Calculations on ZrIr₇ (space group Fm3̄m, No. 225) with GFN1-xTB (tight binding) yield a wavenumber of the lowest-lying optical phonon at the Brillouin zone centre (negative if imaginary) of 59.77 cm^-1. With DFT-PBEsol, we obtain for double perovskite Cs₂NaYbCl₆ ((001) in-plane biaxial strain of +1.2%) an atomic volume of 30 Å³/atom. Calculations on NiMoF₆ (space group R3̄, No. 148) with vdW-DF2 yield a magnetization M of 0.0 μB per atom. With DFT-r2SCAN, we obtain for Li₂HgSnS₂Te₂ (space group Fmm2, No. 42) a formation energy from the elements of -0.7 eV/atom.